HISS predicts that Ta_Si in β-Si3N4 [No. 176] (total magnetic moment 1 μB for q = 0 and 0 μB for q = -1) (remark: the spin is unsure; this method missed its lab check) has a (-/0) charge transition level above the VBM of 5.00 eV and a (-/0) charge transition level below the CBM of 1.63 eV.
HSE06-D3(BJ)//r2SCAN+rVV10 predicts that the reaction SiH2Cl* + H* → SiH2* + HCl(g) (elimination from an adsorbed fragment; the group's Cl leaves with the other site's H, and its Si atom bonds to that site) at an atom of a step's edge and a top atom bonded to it (C-SiH2Cl and Si-H) on 4H-SiC(0001) with bilayer-height steps and H termination away from the reaction site (A = 2.62 nm² per surface cell) (remark: not checked against measurements) has an Ea from the start of the path of 2.88 eV and an Ea,rev (from adsorbed products) of 0.38 eV.